Relaxed structures from a DFT study of the step Ru(dmbd)(CO)3 → Ru(dmbd)(CO)2* + CO (dmbd = 2,3-dimethylbutadiene) on hydroxylated α-Al2O3(0001), with 15.3 bridging OH per nm²

They can include metastable forms, forms that only their symmetry keeps from distorting, and reference structures, such as a clean host or a free molecule. Many lattices were held, and may come from another functional. Learned potentials proposed many of the starting structures, and made any amorphous part.

A slab (49 Al, 8 C, 31 H, 86 O and 1 Ru atoms), relaxed in r2SCAN+rVV10 with the first 35 atoms held:
175
Lattice="12.5758 0 0 -6.2879 10.891 0 0 0 23" pbc="T T F"
Al 0.001 0 4.75
Al 8.085 1.556 4.75
Al 3.594 3.112 4.75
Al -0.897 4.668 4.75
Al 7.187 6.224 4.75
Al 2.696 7.78 4.75
Al -1.796 9.335 4.75
O 11.002 0.59 4.887
O 1.299 1.069 4.887
O 3.871 1.453 4.887
O 6.511 2.146 4.887
O 9.383 2.625 4.887
O -0.621 3.009 4.887
O 2.019 3.702 4.887
O 4.892 4.181 4.887
O 7.464 4.565 4.887
O -2.472 5.258 4.887
O 0.401 5.737 4.887
O 2.972 6.121 4.887
O 5.612 6.814 4.887
O -4.091 7.293 4.887
O -1.519 7.677 4.887
O 1.121 8.369 4.887
O 3.994 8.848 4.887
O 6.565 9.233 4.887
O -3.37 9.925 4.887
O -0.498 10.404 4.887
O 2.074 10.789 4.887
Al 5.391 1.038 5.752
Al 0.899 2.594 5.752
Al 8.984 4.149 5.752
Al 4.492 5.705 5.752
Al 0.001 7.261 5.752
Al -4.491 8.817 5.752
Al 3.594 10.373 5.752
Al 2.695 0.519 6.029
Al 10.78 2.074 6.029
Al 6.289 3.631 6.029
Al 1.797 5.186 6.029
Al -2.695 6.743 6.028
Al 5.391 8.299 6.029
Al 0.899 9.855 6.028
O 4.276 0.068 7.028
O 6.788 0.559 7.026
O 9.599 0.931 7.027
O -0.215 1.623 7.028
O 2.296 2.119 7.032
O 5.109 2.491 7.03
O 7.869 3.177 7.028
O 10.381 3.67 7.025
O 0.619 4.044 7.031
O 3.379 4.731 7.032
O 5.887 5.223 7.029
O 8.7 5.599 7.026
O -1.116 6.29 7.026
O 1.398 6.782 7.024
O 4.207 7.154 7.027
O 6.971 7.845 7.027
O -3.093 8.338 7.025
O -0.284 8.712 7.026
O 2.479 9.401 7.027
O 4.992 9.893 7.026
O -4.774 10.268 7.026
Al 0.001 0 7.901
Al 8.088 1.554 7.899
Al 3.598 3.111 7.903
Al -0.9 4.667 7.898
Al 7.188 6.221 7.9
Al 2.694 7.778 7.896
Al -1.797 9.335 7.898
Al 5.391 1.038 8.357
Al 0.897 2.596 8.36
Al 8.98 4.148 8.358
Al 4.491 5.707 8.356
Al -0.006 7.266 8.352
Al -4.494 8.815 8.356
Al 3.592 10.371 8.357
O 8.361 0.119 9.209
O 11.187 0.475 9.213
O 1.111 0.964 9.209
O 3.87 1.68 9.205
O 6.697 2.034 9.212
O 9.199 2.517 9.21
O -0.624 3.232 9.207
O 2.212 3.6 9.237
O 4.695 4.084 9.239
O 7.461 4.787 9.207
O -2.29 5.142 9.214
O 0.202 5.632 9.198
O 2.966 6.328 9.209
O 5.802 6.701 9.207
O 8.3 7.185 9.211
O -1.522 7.902 9.209
O 1.307 8.257 9.205
O 3.806 8.736 9.207
O 6.565 9.456 9.209
O -3.186 9.813 9.209
O -0.684 10.298 9.211
Al 2.694 0.514 10.123
Al 10.782 2.07 10.133
Al 6.298 3.629 10.14
Al 1.766 5.196 10.116
Al -2.693 6.739 10.135
Al 5.395 8.294 10.134
Al 0.902 9.849 10.133
Al 12.554 0.016 10.472
Al 8.066 1.573 10.466
Al 3.58 3.12 10.476
Al -0.922 4.683 10.468
Al 7.168 6.243 10.466
Al 2.678 7.796 10.46
Al -1.819 9.354 10.465
O 9.606 1.097 11.311
O 2.451 1.994 11.342
O 5.121 2.649 11.309
O 0.631 4.218 11.297
O 8.708 5.764 11.309
O 1.539 6.664 11.308
O 4.223 7.303 11.276
O -2.945 8.222 11.35
O -0.279 8.88 11.316
O 5.135 9.773 11.347
O -4.766 10.439 11.313
O 6.942 0.439 11.354
H 4.824 0.599 11.385
O -0.422 1.54 11.372
H 0.334 2.153 11.396
O 7.664 3.093 11.37
O -2.04 3.551 11.358
H 8.417 3.709 11.403
O 6.045 5.11 11.352
H 3.959 5.284 11.381
O -1.319 6.208 11.368
H -0.566 6.824 11.383
O 6.764 7.762 11.372
H 7.517 8.378 11.401
O 2.273 9.311 11.372
H 3.031 9.921 11.401
O -2.22 10.878 11.364
O 3.204 4.664 11.474
H 7.34 0.16 12.183
H 9.771 1.358 12.218
H 2.838 1.651 12.152
H 5.319 2.842 12.226
H -1.638 3.26 12.181
H 0.796 4.463 12.216
H 6.437 4.831 12.185
H 8.871 6.003 12.222
H 1.852 6.402 12.181
H 4.385 7.418 12.212
H -2.56 7.942 12.184
H -0.129 9.172 12.216
H 5.502 9.48 12.185
H -4.605 10.695 12.222
Ru 2.995 4.743 13.8
H 0.628 6.303 13.755
H 2.301 7.487 13.756
C 2.621 2.925 14.093
C 4.83 4.5 14.103
H 0.061 4.64 14.198
C 0.885 5.352 14.216
C 3.103 6.928 14.234
H 4.053 7.462 14.235
O 2.362 1.848 14.427
O 5.94 4.394 14.415
C 1.683 5.33 15.412
C 2.846 6.165 15.423
H 0.678 3.636 16.251
H 4.767 6.561 16.281
C 1.307 4.465 16.578
C 3.778 6.227 16.596
H 2.171 4.054 17.101
H 3.886 5.269 17.107
H 0.727 5.055 17.297
H 3.4 6.955 17.323

A slab (49 Al, 8 C, 31 H, 86 O and 1 Ru atoms), relaxed in rev-vdW-DF2 with the first 35 atoms held:
175
Lattice="12.5758 0 0 -6.2879 10.891 0 0 0 23" pbc="T T F"
Al 0.001 0 4.75
Al 8.085 1.556 4.75
Al 3.594 3.112 4.75
Al -0.897 4.668 4.75
Al 7.187 6.224 4.75
Al 2.696 7.78 4.75
Al -1.796 9.335 4.75
O 11.002 0.59 4.887
O 1.299 1.069 4.887
O 3.871 1.453 4.887
O 6.511 2.146 4.887
O 9.383 2.625 4.887
O -0.621 3.009 4.887
O 2.019 3.702 4.887
O 4.892 4.181 4.887
O 7.464 4.565 4.887
O -2.472 5.258 4.887
O 0.401 5.737 4.887
O 2.972 6.121 4.887
O 5.612 6.814 4.887
O -4.091 7.293 4.887
O -1.519 7.677 4.887
O 1.121 8.369 4.887
O 3.994 8.848 4.887
O 6.565 9.233 4.887
O -3.37 9.925 4.887
O -0.498 10.404 4.887
O 2.074 10.789 4.887
Al 5.391 1.038 5.752
Al 0.899 2.594 5.752
Al 8.984 4.149 5.752
Al 4.492 5.705 5.752
Al 0.001 7.261 5.752
Al -4.491 8.817 5.752
Al 3.594 10.373 5.752
Al -2.695 6.743 6.05
Al 0.899 9.855 6.05
Al 2.695 0.519 6.052
Al 10.78 2.075 6.051
Al 6.29 3.631 6.051
Al 1.797 5.186 6.051
Al 5.391 8.299 6.051
O 6.789 0.557 7.048
O 9.601 0.933 7.049
O -0.217 1.623 7.05
O 7.867 3.178 7.05
O 10.381 3.668 7.047
O 8.702 5.601 7.047
O -1.118 6.291 7.047
O 1.399 6.779 7.046
O 4.209 7.155 7.048
O 6.969 7.846 7.049
O -3.093 8.336 7.047
O -0.282 8.713 7.047
O 2.477 9.402 7.048
O 4.992 9.891 7.048
O -4.772 10.269 7.048
O 4.274 0.069 7.05
O 2.297 2.116 7.054
O 5.111 2.493 7.052
O 0.62 4.045 7.053
O 3.376 4.732 7.054
O 5.888 5.221 7.051
Al 0.002 0 7.932
Al 8.088 1.554 7.931
Al 3.598 3.11 7.933
Al -0.9 4.667 7.929
Al 7.189 6.221 7.93
Al 2.695 7.778 7.926
Al -1.796 9.335 7.929
Al 5.391 1.037 8.39
Al 0.897 2.596 8.393
Al 8.98 4.147 8.39
Al 4.492 5.706 8.389
Al -0.006 7.266 8.384
Al -4.495 8.815 8.388
Al 3.592 10.371 8.389
O 3.869 1.679 9.248
O 0.204 5.631 9.241
O 5.802 6.703 9.249
O 1.306 8.259 9.249
O 8.36 0.117 9.253
O 11.187 0.477 9.258
O 1.113 0.963 9.252
O 6.697 2.035 9.256
O 9.201 2.517 9.254
O -0.624 3.231 9.251
O 2.212 3.602 9.28
O 4.698 4.084 9.283
O 7.461 4.785 9.25
O -2.29 5.144 9.258
O 2.967 6.327 9.253
O 8.303 7.185 9.254
O -1.522 7.9 9.253
O 3.809 8.736 9.251
O 6.563 9.455 9.253
O -3.187 9.814 9.253
O -0.681 10.298 9.255
Al 2.695 0.514 10.176
Al 10.783 2.071 10.187
Al 6.299 3.628 10.193
Al 1.767 5.196 10.17
Al -2.692 6.739 10.188
Al 5.395 8.293 10.186
Al 0.903 9.849 10.188
Al 12.553 0.017 10.532
Al 8.066 1.574 10.527
Al 3.58 3.121 10.536
Al -0.922 4.684 10.529
Al 7.168 6.244 10.525
Al 2.678 7.796 10.519
Al -1.82 9.354 10.525
O 4.227 7.284 11.34
O 6.93 0.44 11.424
O 9.61 1.082 11.378
O -0.415 1.548 11.442
O 2.437 1.995 11.408
O 5.125 2.631 11.374
O 7.671 3.1 11.439
O -2.051 3.552 11.429
O 0.637 4.202 11.362
O 6.032 5.111 11.418
O 8.712 5.747 11.375
O -1.312 6.217 11.438
O 1.527 6.665 11.374
H -0.549 6.84 11.449
O 6.77 7.769 11.442
O -2.957 8.223 11.419
O -0.275 8.864 11.384
O 2.28 9.316 11.444
O 5.123 9.773 11.417
O -4.764 10.422 11.379
O -2.214 10.885 11.434
H 4.839 0.615 11.455
H 0.352 2.168 11.463
H 8.433 3.724 11.472
H 3.978 5.301 11.456
H 7.533 8.392 11.469
H 3.048 9.934 11.471
O 3.214 4.67 11.551
H 2.833 1.649 12.224
H 7.342 0.154 12.257
H 9.774 1.356 12.292
H 5.317 2.844 12.298
H -1.635 3.252 12.255
H 0.806 4.453 12.291
H 6.434 4.828 12.257
H 8.873 6.002 12.295
H 1.85 6.393 12.254
H 4.388 7.432 12.283
H -2.558 7.934 12.257
H -0.128 9.17 12.291
H 5.508 9.472 12.257
H -4.601 10.688 12.296
H 0.624 6.332 13.836
H 2.307 7.505 13.838
Ru 2.993 4.745 13.886
C 2.613 2.922 14.186
C 4.832 4.489 14.2
H 0.042 4.659 14.273
C 0.877 5.37 14.297
C 3.11 6.938 14.323
H 4.072 7.467 14.319
O 2.352 1.84 14.535
O 5.948 4.377 14.526
C 1.675 5.34 15.499
C 2.847 6.173 15.514
H 0.638 3.652 16.343
H 4.774 6.572 16.39
C 1.282 4.482 16.67
C 3.773 6.235 16.698
H 2.145 4.059 17.204
H 3.878 5.272 17.216
H 0.702 5.087 17.391
H 3.387 6.971 17.427

A slab (49 Al, 8 C, 31 H, 86 O and 1 Ru atoms), relaxed in PBEsol with the first 35 atoms held:
175
Lattice="12.5758 0 0 -6.2879 10.891 0 0 0 23" pbc="T T F"
Al 0.001 0 4.75
Al 8.085 1.556 4.75
Al 3.594 3.112 4.75
Al -0.897 4.668 4.75
Al 7.187 6.224 4.75
Al 2.696 7.78 4.75
Al -1.796 9.335 4.75
O 11.002 0.59 4.887
O 1.299 1.069 4.887
O 3.871 1.453 4.887
O 6.511 2.146 4.887
O 9.383 2.625 4.887
O -0.621 3.009 4.887
O 2.019 3.702 4.887
O 4.892 4.181 4.887
O 7.464 4.565 4.887
O -2.472 5.258 4.887
O 0.401 5.737 4.887
O 2.972 6.121 4.887
O 5.612 6.814 4.887
O -4.091 7.293 4.887
O -1.519 7.677 4.887
O 1.121 8.369 4.887
O 3.994 8.848 4.887
O 6.565 9.233 4.887
O -3.37 9.925 4.887
O -0.498 10.404 4.887
O 2.074 10.789 4.887
Al 5.391 1.038 5.752
Al 0.899 2.594 5.752
Al 8.984 4.149 5.752
Al 4.492 5.705 5.752
Al 0.001 7.261 5.752
Al -4.491 8.817 5.752
Al 3.594 10.373 5.752
Al 2.695 0.519 6.043
Al 10.78 2.075 6.043
Al 6.29 3.631 6.042
Al 1.797 5.186 6.043
Al -2.695 6.743 6.042
Al 5.39 8.299 6.043
Al 0.899 9.855 6.042
O 4.274 0.07 7.04
O 6.787 0.557 7.037
O 9.601 0.931 7.038
O -0.217 1.624 7.04
O 2.296 2.117 7.045
O 5.111 2.492 7.043
O 7.868 3.179 7.04
O 10.38 3.668 7.037
O 0.621 4.044 7.044
O 3.377 4.733 7.044
O 5.886 5.221 7.041
O 8.702 5.599 7.038
O -1.117 6.292 7.038
O 1.397 6.779 7.037
O 4.209 7.154 7.04
O 6.969 7.846 7.039
O -3.094 8.337 7.037
O -0.281 8.712 7.037
O 2.478 9.402 7.039
O 4.99 9.891 7.039
O -4.772 10.268 7.038
Al 0.002 0 7.917
Al 8.088 1.553 7.915
Al 3.598 3.111 7.919
Al -0.901 4.666 7.915
Al 7.188 6.221 7.915
Al 2.694 7.777 7.913
Al -1.796 9.335 7.914
Al 5.391 1.038 8.374
Al 0.898 2.597 8.378
Al 8.979 4.148 8.374
Al 4.491 5.706 8.374
Al -0.007 7.265 8.369
Al -4.495 8.815 8.372
Al 3.591 10.37 8.374
O 8.361 0.119 9.231
O 11.187 0.475 9.238
O 1.111 0.964 9.233
O 3.869 1.681 9.228
O 6.697 2.034 9.237
O 9.199 2.517 9.232
O -0.623 3.233 9.23
O 7.46 4.788 9.229
O -2.29 5.142 9.239
O 0.201 5.632 9.223
O 2.965 6.327 9.234
O 5.802 6.701 9.23
O 8.3 7.185 9.232
O -1.522 7.903 9.23
O 1.306 8.257 9.231
O 3.807 8.734 9.231
O 6.564 9.457 9.231
O -3.187 9.812 9.233
O -0.683 10.298 9.233
O 2.214 3.602 9.264
O 4.695 4.085 9.265
Al 1.763 5.197 10.147
Al 2.693 0.513 10.151
Al 10.782 2.071 10.157
Al 6.299 3.628 10.168
Al -2.693 6.74 10.159
Al 5.395 8.294 10.161
Al 0.902 9.849 10.16
Al 12.551 0.017 10.506
Al 8.065 1.574 10.5
Al 3.58 3.119 10.511
Al -0.924 4.685 10.506
Al 7.167 6.244 10.499
Al 2.677 7.796 10.496
Al -1.822 9.355 10.498
O 9.61 1.082 11.347
O 5.125 2.629 11.346
O 0.637 4.204 11.336
O 8.712 5.747 11.343
O 4.227 7.283 11.309
O -4.765 10.421 11.348
O 6.94 0.433 11.399
H 4.836 0.622 11.415
O -0.417 1.552 11.409
O 2.44 1.991 11.382
H 0.353 2.172 11.415
O 7.67 3.103 11.407
O -2.044 3.545 11.404
H 8.433 3.731 11.428
O 6.038 5.107 11.392
H 3.981 5.306 11.424
O -1.316 6.221 11.407
O 1.533 6.661 11.353
H -0.548 6.844 11.407
O 6.77 7.773 11.411
O -2.951 8.217 11.393
H 7.537 8.397 11.425
O -0.277 8.868 11.355
O 2.279 9.32 11.412
O 5.128 9.768 11.39
H 3.053 9.937 11.427
O -2.217 10.887 11.403
O 3.219 4.669 11.531
H 7.4 0.117 12.196
H 2.859 1.635 12.186
H -1.581 3.211 12.193
H 6.461 4.804 12.215
H 1.876 6.37 12.223
H -2.506 7.898 12.196
H -0.136 9.213 12.248
H 5.549 9.436 12.201
H 9.771 1.39 12.251
H 5.301 2.882 12.265
H 0.824 4.463 12.263
H 8.875 6.028 12.255
H 4.374 7.42 12.257
H -4.598 10.706 12.258
Ru 3.021 4.733 13.826
H 0.661 6.303 13.774
H 2.31 7.472 13.778
C 2.673 2.921 14.136
C 4.844 4.487 14.152
H 0.083 4.623 14.204
C 0.918 5.337 14.228
C 3.123 6.908 14.255
H 4.081 7.449 14.254
O 2.441 1.837 14.495
O 5.954 4.372 14.492
C 1.709 5.305 15.432
C 2.874 6.144 15.448
H 0.71 3.595 16.268
H 4.803 6.527 16.317
C 1.317 4.453 16.599
C 3.792 6.221 16.628
H 2.18 4.067 17.162
H 3.871 5.27 17.176
H 0.696 5.046 17.297
H 3.42 6.987 17.335
